Calculated properties

Sc2InAlN4 (space group Pmmm), +0.75% biaxial strain in the (001) plane by PBEsol → orientationally averaged effective hole mass (harmonic average) 0.351 mₑ, E(ε) − E(0) 1.675 meV/atom, mean in-plane stress (negative in compression) 3.504 GPa
Mg2HfSnO6 (space group P4/mmm) by PBEsol (remark: doubtful) → orientationally averaged effective hole mass (harmonic average) 1.719 mₑ
YAlSi2O7 (space group C2) by r2SCAN (remark: doubtful) → orientationally averaged effective hole mass (harmonic average) 2.522 mₑ
In2GaAlO6 (space group Cm), [001]–[010] shear strain: +4.5% by PBEsol (remark: doubtful) → orientationally averaged effective hole mass (harmonic average) 1.905 mₑ
Pb2ZrSnO6 (space group P4/mmm) by AM05 → orientationally averaged effective hole mass (harmonic average) 1.686 mₑ
matlockite-type bismuth oxybromide, under biaxial strain of +0.8% in the (001) plane by r2SCAN → orientationally averaged effective hole mass (harmonic average) 1.017 mₑ
α-silicon nitride, ε_biax = -2.25% in the (0001) plane, all other strains zero by PBEsol → orientationally averaged effective hole mass (harmonic average) 1.443 mₑ, mean in-plane stress (negative in compression) -13.23 GPa
WMoS2Te2 (space group Cm), under biaxial strain of +1.5% in the (100) plane by LDA → orientationally averaged effective hole mass (harmonic average) 1.192 mₑ, E(ε) − E(0) 5.435 meV/atom, mean in-plane stress (negative in compression) 2.799 GPa